Calculated properties

RbBi3O5 (P21/c)
functional: DFT (r2SCAN)
total magnetic moment per atom: 0.00 μ_B/atom